Simulation summary

1. platinum disulfide (R-3m), P at the S position (P_{S}), under the most favorable growth conditions for the defect: r2SCAN+rVV10 with HSE06 band edges formation energy with Fermi level in mid gap 1.63 eV
2. silicon diselenide (I-42d), N at the Se position (N_{Se}), under the most favorable growth conditions for the defect: r2SCAN+rVV10 with HSE06 band edges (remark: further charges may be stable) formation energy with Fermi level in mid gap 1.46 eV
3. AgGeSbO5 (C2/c), Sr on Ag's site, in the growth that favours it most: r2SCAN with HSE06 band edges (remark: further charges may be stable) formation energy with Fermi level in mid gap 0.32 eV
4. Zn4O9As2 (P21/c), N at the O position (N_{O}), lattice site 4e (0.28, 0.18, 0.15), growth environment where the defect forms most readily: r2SCAN with HSE06 band edges formation energy with Fermi level in mid gap 3.58 eV
5. La4Si2O7Se3 (I41/amd), La vacancy defect (Vac_{La}), Wyckoff site 16h, x = 0, y = 0.01, z = 0.33, growth conditions giving the lowest defect formation energy: r2SCAN with HSE06 band edges (remark: further charges may be stable) formation energy with Fermi level in mid gap 0.22 eV
6. SnZnLi2Se4 (Pc), Al at the Sn position (Al_{Sn}), under the most favorable growth conditions for the defect: r2SCAN with HSE06 band edges formation energy with Fermi level in mid gap 0.28 eV
7. La10Se19 (P42/n), As at the Se position (As_{Se}), at (0.07, 0.61, 0.75), Wyckoff 8g, synthesis conditions most conducive to this defect: r2SCAN+rVV10 with HSE06 band edges (remark: further charges may be stable) formation energy with Fermi level in mid gap 0.15 eV
8. PtSnSe (Pca21), Pt vacancy, in the growth that favours it most: r2SCAN with HSE06 band edges (remark: further charges may be stable) formation energy with Fermi level in mid gap 2.10 eV
9. ordered Mg0.5Hg0.5SnAs2 (I-4), Hg-on-Mg antisite defect (Hg_{Mg}), under the most favorable growth conditions for the defect: r2SCAN+rVV10 with HSE06 band edges formation energy with Fermi level in mid gap 0.10 eV
10. wurtzite boron phosphide, B vacancy defect (Vac_{B}), under the most favorable growth conditions for the defect: r2SCAN with HSE06 band edges (remark: further charges may be stable) formation energy with Fermi level in mid gap 3.07 eV
11. Ag2MgSiTe4 (I-42m), F on Te's site, in the growth that favours it most: r2SCAN+rVV10 with HSE06 band edges formation energy with Fermi level in mid gap 2.25 eV
12. Ga3Cu3Te4Se2 (C2), Ga-on-Cu antisite defect (Ga_{Cu}), 4c position, (x, y, z) = (0.04, 0, 0.29), growth chemical potentials minimizing the defect's E_form: r2SCAN+rVV10 with HSE06 band edges (remark: further charges may be stable) formation energy with Fermi level in mid gap 1.40 eV
13. rock-salt strontium oxide, F at the O position (F_{O}), under the most favorable growth conditions for the defect: r2SCAN with HSE06 band edges formation energy with Fermi level in mid gap -1.17 eV
14. Rb2TbScTe4 (P2/m), F on Te's site, site 2m at 0.24 0 0.7, in the growth that favours it most: r2SCAN+rVV10 with HSE06 band edges formation energy with Fermi level in mid gap 0.57 eV
15. Al2BeSiN4 (I-42m), Mn at the Al position (Mn_{Al}), under the most favorable growth conditions for the defect: r2SCAN with HSE06 band edges formation energy with Fermi level in mid gap 1.45 eV
16. BiLuO3 (Pnma), Lu vacancy defect (Vac_{Lu}), under the most favorable growth conditions for the defect: r2SCAN with HSE06 band edges formation energy with Fermi level in mid gap -0.21 eV
17. post-titanite CaGe2O5, La at the Ca position (La_{Ca}), under the most favorable growth conditions for the defect: r2SCAN with HSE06 band edges formation energy with Fermi level in mid gap -0.62 eV
18. gallium selenide (C2/m), Br at the Se position (Br_{Se}), Wyckoff position 4i (0.04, 0, 0.33), at the chemical potential limit that most favours the defect: r2SCAN+rVV10 with HSE06 band edges formation energy with Fermi level in mid gap 0.72 eV
19. BaMg5As4 (P-3m1), Nd on Ba's site, in the growth that favours it most: r2SCAN with HSE06 band edges formation energy with Fermi level in mid gap -0.14 eV
20. beta-potassium carbonate (C2/c), Sr at the K position (Sr_{K}), under growth conditions most conducive to the defect, on the 4a site at (0, 0, 0): r2SCAN with HSE06 band edges (remark: further charges may be stable) formation energy with Fermi level in mid gap -0.06 eV
21. lanthanum disilicate (P1), P at the Si position (P_{Si}), under growth conditions most conducive to the defect, on the 1a site at (0.46, 0.87, 0.05): r2SCAN with HSE06 band edges formation energy with Fermi level in mid gap -0.12 eV
22. K3AlP2 (P-1), Al on P's site, site 2i at 0.5 0.83 0.32, in the growth that favours it most: r2SCAN+rVV10 with HSE06 band edges formation energy with Fermi level in mid gap 1.79 eV
23. ordered Mg0.25Hg0.25Cd0.5Se (I-42m), La at the Hg position (La_{Hg}), under the most favorable growth conditions for the defect: r2SCAN+rVV10 with HSE06 band edges formation energy with Fermi level in mid gap 1.08 eV
24. ScSbSe3 (R3m), Sb-on-Sc antisite defect (Sb_{Sc}), under the most favorable growth conditions for the defect: r2SCAN+rVV10 with HSE06 band edges (remark: further charges may be stable; Its formation energy is below zero at every Fermi level, so either the crystal takes up this defect in bulk, or a competing phase that would limit it isn't listed) formation energy with Fermi level in mid gap -0.18 eV
25. calcium selenogallate (Fddd), Li at the Ca position (Li_{Ca}), at (0.12, 0.12, 0.37), Wyckoff 16g, synthesis conditions most conducive to this defect: r2SCAN with HSE06 band edges (remark: further charges may be stable) formation energy with Fermi level in mid gap 0.26 eV
26. InAgSeS (I212121), S vacancy defect (Vac_{S}), under the most favorable growth conditions for the defect: r2SCAN+rVV10 with HSE06 band edges (remark: further charges may be stable) formation energy with Fermi level in mid gap 1.60 eV
27. lithium orthothioborate (Pnma), native S interstitial (S_{i}), under the most favorable growth conditions for the defect: r2SCAN with HSE06 band edges formation energy with Fermi level in mid gap 0.83 eV
28. Cs2RbInP2 (Ibam), In on Rb's site, in the growth that favours it most: r2SCAN+rVV10 with HSE06 band edges formation energy with Fermi level in mid gap 0.90 eV
29. SnAg2TeSe2 (Cmc21), Se vacancy defect (Vac_{Se}), under the most favorable growth conditions for the defect: r2SCAN+rVV10 with HSE06 band edges (remark: further charges may be stable) formation energy with Fermi level in mid gap 0.89 eV
30. ordered Ba1.5Ca0.5Si (Ibam), Ba vacancy defect (Vac_{Ba}), under growth conditions most conducive to the defect, on the 4a site at (0, 0, 0.25): r2SCAN with HSE06 band edges (remark: further charges may be stable) formation energy with Fermi level in mid gap 1.47 eV
31. wurtz-stannite GaCd2AgS4, F at the S position (F_{S}), Wyckoff position 4b at (0.23, 0.67, 0.61), most favourable chemical potential limit for the defect: r2SCAN with HSE06 band edges formation energy with Fermi level in mid gap 0.95 eV
32. ordered Cd0.5Zn0.5O (Pna21), Zn vacancy defect (Vac_{Zn}), under the most favorable growth conditions for the defect: r2SCAN with HSE06 band edges (remark: further charges may be stable) formation energy with Fermi level in mid gap 4.59 eV